DFT results

[r2SCAN with HSE06's shift] a-Te-Ge-Si (20 at.% Ge and 6 at.% Si, balance Te) (remark: a learned potential made the glass; this method failed a lab check: Tauc gap, between like materials): computed Tauc bandgap E_g = 0.671 eV
[r2SCAN with HSE06's shift] a-AsSbSe2 (remark: a learned potential made the glass; this method failed a lab check: Tauc gap, between like materials): computed Tauc bandgap E_g = 1.18 eV
[r2SCAN with HSE06's shift] amorphous aluminum germanium oxide (Ge/(Al+Ge) = 0.49) (remark: a learned potential made the glass): computed Tauc bandgap E_g = 4.50 eV, index of refraction at 633 nm = 1.724
[r2SCAN with HSE06's shift] amorphous hafnium lutetium titanium oxide (Lu/(Hf+Lu+Ti) = 0.3, Ti/(Hf+Lu+Ti) = 0.06) (remark: a learned potential made the glass): computed Tauc bandgap E_g = 4.72 eV, index of refraction at 633 nm = 2.072
[r2SCAN with HSE06's shift] a-Te-As-Ge (21 at.% As and 15 at.% Ge, balance Te) (remark: a learned potential made the glass; this method failed a lab check: Tauc gap, between like materials): computed Tauc bandgap E_g = 0.666 eV
[r2SCAN with HSE06's shift] amorphous titanium niobium zirconium oxide (Nb/(Ti+Nb+Zr) = 0.32, Zr/(Ti+Nb+Zr) = 0.26) (remark: a learned potential made the glass): computed Tauc bandgap E_g = 4.15 eV, index of refraction at 633 nm = 2.263
[r2SCAN with HSE06's shift] amorphous hafnium aluminum lutetium oxide (Al/(Hf+Al+Lu) = 0.25, Lu/(Hf+Al+Lu) = 0.22) (remark: a learned potential made the glass): computed Tauc bandgap E_g = 5.54 eV, index of refraction at 633 nm = 1.981
[r2SCAN with HSE06's shift] amorphous titanium bismuth tungsten oxide (Bi/(Ti+Bi+W) = 0.29, W/(Ti+Bi+W) = 0.1) (remark: a learned potential made the glass): computed Tauc bandgap E_g = 3.65 eV, index of refraction at 633 nm = 2.395
[r2SCAN with HSE06's shift] a-Sb-S-Ge-Sn (30 at.% S, 20 at.% Ge and 15 at.% Sn, balance Sb) (remark: a learned potential made the glass; this method failed a lab check: Tauc gap, between like materials): computed Tauc bandgap E_g = 0.254 eV
[r2SCAN with HSE06's shift] amorphous lanthanum tantalum hafnium lead oxide (Ta/(La+Ta+Hf+Pb) = 0.24, Hf/(La+Ta+Hf+Pb) = 0.21, Pb/(La+Ta+Hf+Pb) = 0.05) (remark: a learned potential made the glass): computed Tauc bandgap E_g = 4.79 eV, index of refraction at 633 nm = 2.090
[r2SCAN with HSE06's shift] a-Se-Te-Sb-Ge (29 at.% Te, 25 at.% Sb and 11 at.% Ge, balance Se) (remark: a learned potential made the glass; this method failed a lab check: Tauc gap, between like materials): computed Tauc bandgap E_g = 1.08 eV
[r2SCAN with HSE06's shift] amorphous Si52Al29Y19 oxynitride with 40% N (remark: a learned potential made the glass): computed Tauc bandgap E_g = 4.91 eV, index of refraction at 633 nm = 1.842
[r2SCAN with HSE06's shift] a-Te-Se-Si (27 at.% Se and 17 at.% Si, balance Te) (remark: a learned potential made the glass; this method failed a lab check: Tauc gap, between like materials): computed Tauc bandgap E_g = 0.885 eV
[r2SCAN with HSE06's shift] a-Se-S-As (40 at.% S and 5 at.% As, balance Se) (remark: a learned potential made the glass; this method failed a lab check: Tauc gap, between like materials): computed Tauc bandgap E_g = 1.67 eV
[r2SCAN with HSE06's shift] a-SiBMgON (28.2 at.% Si, 8.6 at.% B, 2.4 at.% Mg, 38.9 at.% O and 21.9 at.% N) (remark: a learned potential made the glass): computed Tauc bandgap E_g = 5.43 eV, index of refraction at 633 nm = 1.702
[r2SCAN with HSE06's shift] amorphous lanthanum niobium tantalum oxide (Nb/(La+Nb+Ta) = 0.37, Ta/(La+Nb+Ta) = 0.13) (remark: a learned potential made the glass): computed Tauc bandgap E_g = 4.78 eV, index of refraction at 633 nm = 2.096
[r2SCAN with HSE06's shift] amorphous titanium bismuth germanium oxide (Bi/(Ti+Bi+Ge) = 0.3, Ge/(Ti+Bi+Ge) = 0.08) (remark: a learned potential made the glass): computed Tauc bandgap E_g = 3.69 eV, index of refraction at 633 nm = 2.359
[r2SCAN with HSE06's shift] amorphous titanium niobium oxide (Ti0.8Nb0.2O2.1) (remark: a learned potential made the glass): computed Tauc bandgap E_g = 3.96 eV, index of refraction at 633 nm = 2.405
[r2SCAN with HSE06's shift] amorphous Si68Al19Zr13 oxide (remark: a learned potential made the glass): computed Tauc bandgap E_g = 6.07 eV, index of refraction at 633 nm = 1.548
[r2SCAN with HSE06's shift] a-SiON (41.6 at.% Si, 8.8 at.% O and 49.6 at.% N) (remark: a learned potential made the glass): computed Tauc bandgap E_g = 4.66 eV, index of refraction at 633 nm = 1.979
[r2SCAN with HSE06's shift] amorphous lead bismuth tellurium oxide (Bi/(Pb+Bi+Te) = 0.3, Te/(Pb+Bi+Te) = 0.2) (remark: a learned potential made the glass): computed Tauc bandgap E_g = 2.94 eV, index of refraction at 633 nm = 2.302
[r2SCAN with HSE06's shift] amorphous Ge20Sb20S50Se10 (remark: a learned potential made the glass; this method failed a lab check: Tauc gap, between like materials): computed Tauc bandgap E_g = 1.71 eV
[r2SCAN with HSE06's shift] a-Se-Ge-Te (26 at.% Ge and 24 at.% Te, balance Se) (remark: a learned potential made the glass; this method failed a lab check: Tauc gap, between like materials): computed Tauc bandgap E_g = 1.26 eV
[r2SCAN with HSE06's shift] amorphous tantalum titanium oxide (Ti/(Ta+Ti) = 0.27) (remark: a learned potential made the glass): computed Tauc bandgap E_g = 4.45 eV, index of refraction at 633 nm = 2.158
[r2SCAN with HSE06's shift] amorphous hafnium zirconium tantalum lanthanum oxide (Zr/(Hf+Zr+Ta+La) = 0.14, Ta/(Hf+Zr+Ta+La) = 0.12, La/(Hf+Zr+Ta+La) = 0.05) (remark: a learned potential made the glass): computed Tauc bandgap E_g = 5.07 eV, index of refraction at 633 nm = 2.111
[r2SCAN with HSE06's shift] a-S-Te-Ge-Sb (26 at.% Te, 23 at.% Ge and 21 at.% Sb, balance S) (remark: a learned potential made the glass; this method failed a lab check: Tauc gap, between like materials): computed Tauc bandgap E_g = 0.803 eV
[r2SCAN with HSE06's shift] a-Ge-Se-Te (37 at.% Se and 26 at.% Te, balance Ge) (remark: a learned potential made the glass; this method failed a lab check: Tauc gap, between like materials): computed Tauc bandgap E_g = 0.785 eV
[r2SCAN with HSE06's shift] a-AlSiYON (16.1 at.% Al, 12.1 at.% Si, 12.1 at.% Y, 45.9 at.% O and 13.7 at.% N) (remark: a learned potential made the glass): computed Tauc bandgap E_g = 4.92 eV, index of refraction at 633 nm = 1.829
[r2SCAN with HSE06's shift] amorphous Zr-doped TiO2 (9 cation % Zr) (remark: a learned potential made the glass): computed Tauc bandgap E_g = 4.02 eV, index of refraction at 633 nm = 2.433
[r2SCAN with HSE06's shift] a-Se-Te-Ge (34 at.% Te and 18 at.% Ge, balance Se) (remark: a learned potential made the glass; this method failed a lab check: Tauc gap, between like materials): computed Tauc bandgap E_g = 1.14 eV
[r2SCAN with HSE06's shift] amorphous Ge26Te45S29 (remark: a learned potential made the glass; this method failed a lab check: Tauc gap, between like materials): computed Tauc bandgap E_g = 0.795 eV
[r2SCAN with HSE06's shift] amorphous Ti88Nb12 oxide (remark: a learned potential made the glass): computed Tauc bandgap E_g = 4.01 eV, index of refraction at 633 nm = 2.425